hydroxylated α-Al2O3(0001) surface with 15.3 bridging OH groups per nm², band of the bend of OH bonded to two Al and Ru (mixed with the bend of OH bonded to two Al; the highest in wavenumber of 3 such; one mode per cell) at the reacting site after the step O-H* + RuCp2 → O-Ru(C5H5)* + CpH, cell area 1.4 nm² / rev-vdW-DF2 (remark: not checked against measurements; the product may have lower forms) / infrared band strength per cell for out-of-plane polarisation 4.6 km/mol
bare monoclinic ZrO2(001), ordered monolayer of the sulfonic acid C6H6O3S (R-SO3H → RSO3* + H*, R = phenyl, H* on a surface anion), 2.48 molecules per nm², 2 per cell / rev-vdW-DF2 (remark: includes a rearrangement of the surface) / average number of bonds to the surface 2.5 per molecule / average distance from the adsorbate's O to the surface Zr atoms it is bonded to 2.36 Å
wurtzite AlN co-doped with B (12.5% of cation sites) and La (12.5% of cation sites), zero stress, single Al36B6La6N48 SQS, lowest-energy unconstrained switching path found, 48 f.u. reversed / r2SCAN+rVV10 / volume per cation at the transition state 22.89 Å³ / saddle-point c/a ratio 1.563 / computed band gap (at the transition state) 2.68 eV
a shorted capacitor of polar (Pca21) ZrO2 (001) between Mo(110) electrodes, 8 cation planes thick, bcc Mo strained to fit the film, abrupt single-domain model, polarization counted from cubic fluorite, with 1/2 N added for each outermost cation at its top interface, polarized toward the top interface / LDA on r2SCAN+rVV10 geometries (remark: not checked against measurements) / out-of-plane internal field E_int in the film (positive if parallel to the polarization) -2.5 MV/cm
reaction RuF5* → RuF4* + F* on Ru/Si-terminated CsCl-type RuSi(110) precovered with 14.4 Si per nm², surface cell area 0.97 nm² / harmonic transition-state theory on rev-vdW-DF2 (remark: this method missed its lab check on clean surfaces' barriers; an adsorbed state may be short-lived; it may split as it lands; no saddle was found on the path; may be too fast, as any rise to the separated fragments isn't counted; further bonds break past the saddle) / log10(k1/s⁻¹), forward step, T = 200 °C 13.0 / log10(k1/s⁻¹), forward step, T = 300 °C 13.1 / log10(k1/s⁻¹), forward step, T = 400 °C 13.1
IGZO (space group No. 10), interstitial F atom next to Mg substituting for Zn, ordered cation arrangement, net magnetization 1 μB (q = 0), 0 μB (q = -1) / r²SCAN (remark: the same atoms are lower as another defect; from an extrapolated curve; such values missed their lab check) / Franck–Condon energy EFC in final charge state 0, from the ground-state geometry of initial charge state -1 0.36 eV / Huang–Rhys factor S for relaxation in charge state 0 from the geometry of charge state -1 8.2
amorphous ternary oxide containing gallium and zinc in a mole ratio of 5 to 1, Ga atom (with a share of the trapped electrons; neighbours O at 1.85, 1.88 and 1.90 Å; nearest metal Ga at 2.45 Å; 1.61 Å from the defect) at an O vacancy (charge 0; the missing O was bonded to 2 Ga and 1 Zn; nearest metals Ga at 1.6 Å, Ga at 1.6 Å, Zn at 2.3 Å, Ga at 2.9 Å and Ga at 3.2 Å) / r²SCAN (remark: a learned potential made the glass) / change in s-orbital occupation in the atomic sphere relative to the same atom in the defect-free structure 0.07
(0001) Al0.25Ga0.75N capped with Al2O3, O atom (bonded to 4 Al at 1.89 to 2.03 Å; 2.3 Å from the defect's centre; 3.1 Å into the amorphous Al2O3 from the interface at the N face (000-1) of Al0.25Ga0.75N) at an O vacancy (charge +2; 1.7 Å into the amorphous Al2O3 from the interface at the N face (000-1) of Al0.25Ga0.75N) in a stack / HSE06 ΔSCF (remark: atoms' shifts narrowly missed their lab check; one small model of the interface; the glass has partly ordered; includes a wider rearrangement of the stack) / O 1s core-level shift relative to the same atom in the defect-free structure 1.85 eV